Calculated properties

maldonite (Au2Bi), r2SCAN structure; HSE06; average Fermi velocity: 10.1 ×10⁵ m/s
an isolated pair of neutral Ar and Mn atoms, lowest electronic state found, head-on collision, by centre-of-mass energy; scalar-relativistic ωB97M-V (remark: not checked against measurements); distance of closest approach r_0 at E = 1000 eV: 0.4806 Å; distance of closest approach r_0 at E = 3000 eV: 0.3212 Å
initially bare ZrO2(-111) (monoclinic phase), 5.3 O/nm² exchanged, 2 Cl in for every O out, reaction O(surface) + 2 HCl(g) → 2 Cl(surface) + H2O(g), 1.33 nm² cell; RPBE//r²SCAN+rVV10 (remark: not checked against measurements; a rebuilt layer, which a real surface needn't reach); integral reaction energy at this coverage, averaged from zero coverage: -0.48 eV; ΔE_r averaged over the coverage interval starting at 3.0 nm⁻² and ending at this coverage: 0.00 eV
amorphous InGaZnO4 (a-InGaZnO4), O atom (bonded to 3 In and 2 Ga; 3.95 Å from the defect) at interstitial H (charge -1; as a hydroxyl; nearest metals Zn at 2.4 Å, Zn at 2.5 Å, In at 2.6 Å, Zn at 3.0 Å and Ga at 3.4 Å); LAK on r²SCAN geometries (remark: such values missed their lab check; a learned potential made the glass; metals trap two of the electrons, and in HSE06 such forms are almost never as stable as charge +1; the sign means little, as η is near 1); oxygen-17 quadrupolar coupling C_Q: 2.69 MHz
the reaction Ni(dmap)* → Ni(CH3N(CH3)CH2C(CH3)O)* + H* on Ni-terminated δ-Ni2Si(100) (axes b < a < c), dmap: 1-dimethylamino-2-propoxide; RPBE//rev-vdW-DF2 (remark: this method puts whole depositions too far uphill); ΔE of reaction with adsorbates at infinite separation: 0.46 eV
monoclinic HfZrO4 (Pc, no. 7), Mn-on-Hf substitution, net spin 4 μB at charge -1 and 5 μB at charge -2; HSE06 + one-dimensional multiphonon theory (remark: from an extrapolated curve; such values missed their lab check badly, and real capture can be far faster); direct MPE electron capture cross section at 300 K (initial charge -1): 1e-20 cm²; direct MPE electron capture cross section at 150 K (initial charge -1): 6.4e-22 cm²; direct MPE electron capture cross section at 450 K (initial charge -1): 7.5e-20 cm²; electron capture coefficient C_n at 300 K by direct multiphonon capture, initial charge state -1: 8.9e-14 cm³/s; activation energy of the electron capture cross-section near 300 K, charge state -1: 0.12 eV
aqueous-phase Ge–H bond breaking induced by OH⁻ in the Ge(GeH3)2(SiH3)–H cluster representing SiGe, 3 further explicit waters, etchant at 1 mol/L, direct path with no adduct; ωB97M-V/SMD//B3LYP-D4 (remark: this method missed its lab check; ωB97M-V's barriers for Ge and SiGe are far above those from measured etch rates); ΔE‡_elec(gas) contribution to ΔG‡ (25 °C): 26.0 kJ mol⁻¹; continuum solvation term of the activation Gibbs energy ΔG‡ at 25 °C: 44.9 kJ mol⁻¹; ZPE contribution to ΔG‡ at 25 °C: -3.6 kJ mol⁻¹; thermal contribution to the activation enthalpy (excluding zero-point energy) at 25 °C: -1.1 kJ mol⁻¹; entropy term (-TΔS) of the free energy barrier at 25 °C: 58.0 kJ mol⁻¹
BaIrIn2 (Cmcm), r2SCAN structure, axes a < c < b; r²SCAN + Boltzmann transport with a constant mean free path (remark: this method missed its lab check; a component's sign depends on the scattering that is assumed; so anisotropic that a polycrystal's value can lie far from the mean); initial slope dρ_H/dB of the ordinary Hall resistivity for B ∥ a at 295 K (negative if electron-like): -0.434 ×10⁻¹⁰ m³/C; ordinary Hall coefficient for B ∥ b and ω_cτ ≪ 1 at 295 K (R_H < 0 for electrons): 1.85 ×10⁻¹⁰ m³/C; ordinary Hall resistivity per unit field ρ_H/B at 295 K for weak B along c (negative for electron-like conduction): 3.88 ×10⁻¹⁰ m³/C; direction-averaged ordinary low-field Hall coefficient R_H at 295 K (negative for electrons): 1.77 ×10⁻¹⁰ m³/C
Br2 on fluorinated monoclinic HfO2(-111) with 18.3 F/nm², coverage 0.76 per nm², intact; RPBE-D3//r²SCAN+rVV10 (remark: not checked against measurements; the surface is metastable, as it has a lower form); binding energy to the surface (negative if bound): -0.22 eV
nonpolar orthorhombic Pbcn HfO2 co-doped with 6.25 cat.% La and 6.25 cat.% Al and charge-compensated by vacancies on 3.12% of the oxygen sites, stress-free, one quasi-random Hf28La2Al2O62 cell; r²SCAN+rVV10; average QTAIM atomic charge of La: 2.16 e; average QTAIM atomic charge of Hf: 2.73 e; average QTAIM atomic charge of Al: 2.59 e; average QTAIM atomic charge of O: -1.38 e
the gas-phase reaction Mo(MeCp)(CO)(NO) + SiH3OH → MoH(OSiH3)(MeCp)(CO)(NO), second reactant: a molecular model of a lone silanol, in its smallest model; surface modeled: silica; ωB97M-V//ωB97X-D3(BJ) (remark: not checked against measurements); ΔH_rxn at 298 K: -111.5 kJ mol⁻¹; Δ_rG(100 °C, 1 bar): -44.1 kJ mol⁻¹; Δ_rG(200 °C, 1 bar): -25.2 kJ mol⁻¹; Δ_rG(300 °C, 1 bar): -6.5 kJ mol⁻¹; Δ_rG(400 °C, 1 bar): 12.2 kJ mol⁻¹
bcc Mo(110) / L12 Al3Lu(111) junction, listed from the bottom up, matched at 18:4 surface cells, strained by up to 2.3%, close-packed rows parallel; PBEsol + Landauer transport (remark: the same calculation in r2SCAN missed its lab check on sharp joins of pure metals; an idealized interface); resistance–area product (RA): 1.58 fΩ m²; 1 − T̄ for electrons incident from the lower Mo (T̄ = mean transmission probability): 71.6 %; average electron reflection probability on incidence from the upper Al3Lu: 38.5 %; G/A (Landauer): 0.3496 ×10¹⁵ S/m²
dissociative electron attachment to gas-phase SiH2Cl2 yielding SiHCl2⁻ + H; ωB97M-V//ωB97X-D3(BJ) (remark: not checked against measurements); thermodynamic threshold (T = 0 K): 1.48 eV
SrTiO3 crystallized in a perovskite lattice, (111) film at 0% biaxial strain, space group Cc, pseudocubic axes a ≤ b ≤ c, single domain at 0 K and fixed strain; PBEsol (remark: the same calculation in r2SCAN+rVV10 missed its lab check; functionals disagree over twofold along one direction; functionals disagree on whether it's polar; the cell is polar, so this may be a frozen ferroelectric's response; its symmetry isn't settled; omits the quantum motion that keeps real SrTiO3 non-polar); ⟨ε_s⟩: 303; out-of-plane static dielectric constant: 161; static dielectric constant along a: 282; static dielectric constant along b: 307; static ε_r along c: 319
orthorhombic BaPd (Cmcm, no. 63), axes a < c < b; RPBE + Boltzmann transport with electron-phonon scattering (remark: the same calculation in r2SCAN missed its lab check; may not be converged); electrical resistivity due to phonon scattering at 295 K, current along a: 65.9 μΩ cm; electron-phonon resistivity at 295 K along [010]: 54.5 μΩ cm; ρ_c(295 K), phonon-limited: 26.7 μΩ cm; resistivity due to phonon scattering at T = 295 K (1/σ_avg, with σ averaged over directions): 42.3 μΩ cm; λ_mfp at 295 K, from ρλ/ρ_e-ph: 24.3 nm
polar orthorhombic (Pca21) HfO2 with In on 18.8% of the cation sites and compensating vacancies on 4.69% of the O sites, stress-free, one quasi-random Hf26In6O61 cell, uniform polarization reversal with oxygen crossing the cation planes, through Pbcm; r²SCAN+rVV10 (remark: not checked against measurements); barrier height for polarization switching: 186.5 meV per formula unit; relative energy of the reversed state (initial state = 0, dopants not redistributed): -0.8 meV per formula unit; ferroelectric polarization P_s along c, half of the total reversal 2P_s: 71.4 μC/cm2
CH3C(CH)(CH3)NH2(a) → CH3C(C)(CH3)NH2(a) + H(a) on the Mo(110) facet; rev-vdW-DF2; d(C–H) at the transition state for the bond being cleaved: 1.53 Å; magnitude of the TS imaginary frequency with the slab atoms held fixed: 925 cm^-1; net Bader charge on the adsorbate in the activated complex: -0.93 e; E_ZPE(TS) − E_ZPE(IS): -0.11 eV
amorphous SiOCN with 11% H (modelled as Si40O40N18C10H14), reaction Si-O + H2 → Si-H + H-O of one molecule with one Si-O bond, at one 1.62 Å bond picked as typical, with the attacked Si bonded to 3 O and 1 N, and the leaving O to 2 Si at an angle of 120° to the bond; transition-state theory on r²SCAN+rVV10 (remark: not checked against measurements; the glass is a bond-switching model; may be several orders of magnitude too high; the attacked bond doesn't fully break; no tunnelling or back reaction); log10 of the rate constant in s⁻¹ from the pre-reaction complex at 25 °C: -38.3; log10 of the rate in s⁻¹, normalized per bond, at the equilibrium gas loading for 1 bar and 25 °C: -41.8
the gas-phase reaction Pt(CH2CHCH2)2 → Pt(CH2CHCH2) + CH2CHCH2; ωB97M(2)//PBE0-D3(BJ) (remark: not checked against measurements); enthalpy of reaction at 298 K: 420.6 kJ mol⁻¹
aqueous cleavage of the Si-O bond of Si(CH2NH2)(OH)2-OSiH3 (a cluster model of a low-k film or a silane's monolayer) by acid hydrolysis with H3O⁺, 3 further explicit waters, etchant at 1 mol/L, associative path; ωB97M-V/C-PCM//B3LYP-D4 (remark: this method missed its lab check; the change with temperature is unreliable); lg(k/s⁻¹) per bond from Eyring theory at 80 °C and c(etchant) = 1 mol/L: 1.1; lg(k/s⁻¹) per bond from Eyring theory at 160 °C and c(etchant) = 1 mol/L: 3.0
CH3N(C)CH2(a) → CH3N(C)CH(a) + H(a) on the Co(0001) facet; optB88-vdW//rev-vdW-DF2 (remark: not checked against measurements); ΔE of reaction with adsorbates at infinite separation: 0.08 eV
amorphous InGaZnO_x (In/Ga/Zn molar ratio 1/1/2), O atom (bonded to 1 In, 1 Ga and 1 Zn; 3.01 Å from the defect) at an O vacancy (charge 0; the missing O was bonded to 2 In and 2 Zn; nearest metals Zn at 1.7 Å, In at 2.2 Å, In at 2.6 Å, Zn at 3.0 Å and Ga at 3.1 Å); HSE06 on r²SCAN geometries (remark: such values missed their lab check; a learned potential made the glass); oxygen-17 quadrupolar coupling C_Q: 7.17 MHz
Si(110), with one H on each top Si atom, etch step H2O2(g) → H2O (near the surface, with no covalent bond to it) + O (on the site's own Si and its neighbour Si), with the surface's Si-Si (the named bond) parted (the first reaction of H2O2 near the Si-Si chain bond of (*Si)(*SiH)SiF2; once the site has reacted with 1 HF), 1.25 nm² cell; RPBE//r²SCAN+rVV10 (remark: r2SCAN+rVV10 missed its lab check on barriers; another bond may react more easily); activation energy from the adsorbed state: 0.43 eV; E(TS) − E(separated reactants): 0.44 eV; E_a (reverse): 5.10 eV
hydroxylated hexagonal La2O3(0001), with 10.0 OH per nm², reaction O-H* + O-Hf(NMe2)3* → (O)2Hf(NMe2)2* + HNMe2 (later ligand exchange; following O-H* + Hf(NMe2)4 → O-Hf(NMe2)3* + HNMe2; the grafted Hf is bonded to one O and two OH of the surface), 1.20 nm² cell; HSE06-D3(BJ)//r²SCAN+rVV10 (remark: r2SCAN+rVV10 missed its lab check on barriers); activation energy: 0.24 eV; reverse reaction barrier relative to the adsorbed product state: 0.67 eV; overall reaction barrier, maximum energy rise from any state to a subsequent state, including product desorption: 0.68 eV
H2O* + F* -> HF* + OH* on Ru (0001); harmonic transition-state theory on optB88-vdW//rev-vdW-DF2 (remark: the same calculation in rev-vdW-DF2 missed its lab check on barriers); log10 of the reverse rate constant in s⁻¹ at 300 °C, per site at unit coverages: 12.4
the gas-phase dissociative electron attachment e⁻ + Zn(O2CH) → Zn + O2CH⁻; PBE0-D3(BJ)//ωB97X-D3(BJ) (remark: not checked against measurements); thermodynamic threshold (T = 0 K): -1.25 eV
wurtzite AlN co-doped with Be (12.5% of cation sites) and Si (12.5% of cation sites), stress-free, one quasi-random Al36Be6Si6N48 cell, single domain; PBEsol (remark: not checked against measurements); elastic tensor component C11: 383 GPa; elastic tensor component C12: 132 GPa; elastic tensor component C13: 105 GPa; elastic tensor component C33: 351 GPa; elastic tensor component C44: 113 GPa
cation-codoped polar orthorhombic ZrO2 containing La (6.25% of cation sites) and W (3.12% of cation sites), stress-free, one quasi-random Zr29La2WO64 cell; HSE06 (remark: not checked against measurements); unit-cell parameter a: 5.331 Å; unit-cell parameter b: 5.101 Å; unit-cell dimension along the c axis: 5.124 Å
amorphous In-Ga-Zn oxide (In:Ga:Zn = 1:1:4), O atom (bonded to 1 In, 1 Ga and 1 Zn; to 1 In, 1 Ga and 2 Zn without the defect; 3.41 Å from the defect) at interstitial H (charge -1; as H on metal; nearest metals Zn at 1.7 Å, In at 1.9 Å, Zn at 2.5 Å, In at 2.9 Å and Zn at 3.2 Å); HSE06 on r²SCAN geometries (remark: such values missed their lab check; a learned potential made the glass; usually not the lowest form at this charge); oxygen-17 quadrupolar coupling C_Q: 4.29 MHz
(0001) face of beta-Si3N4 with a mixed termination of 6.0 Cl and 6.0 NH per square nanometre, reaction Cl* + aniline → NHPh* + HCl, 1.50 nm² cell, gas at 10 Pa; transition-state theory on r²SCAN+rVV10 (remark: this method missed its lab check on sticking probabilities); Arrhenius activation energy E_a with the adsorbed state as initial state, T = 250 °C: 1.77 eV; log10 A (s⁻¹), reaction from the adsorbed state, 250 °C: 10.6; log10 of the rate constant from the adsorbed state in s⁻¹ at 250 °C: -6.5; log10 of the rate constant of the reverse reaction in s⁻¹ at 250 °C: -2.5; log10 of the reaction probability at 250 °C: -20.0
amorphous In-Zn oxide (In:Zn = 1:3), O atom (bonded to 2 In and 2 Zn; 2.80 Å from the defect) at interstitial H (charge -1; as a hydroxyl; nearest metals Zn at 2.3 Å, Zn at 2.3 Å, Zn at 2.4 Å, Zn at 2.5 Å and Zn at 2.7 Å); r2SCAN (remark: not checked against measurements; a learned potential made the glass; it may ionize in a larger cell; metals trap two of the electrons, and in HSE06 such forms are almost never as stable as charge +1; includes a lasting rearrangement of the glass; without the cell's charged background, about 0.2 eV higher per unit of positive charge; with the core hole its sign may differ); O 1s binding energy shift without final-state effects, relative to the O average in the defect-free film: 0.16 eV; ΔE_B(O 1s, initial state) with respect to the same site in the defect-free cell: 0.04 eV
first-order saddle point on the gas-phase protolysis pathway from BCl3 + H2O2 to BCl2OOH + HCl, singlet path; ωB97X-D3(BJ); interatomic distance R(H-Cl) of the incipient bond: 1.50 Å; Mayer bond order (MBO) of the H–Cl bond being formed: 0.57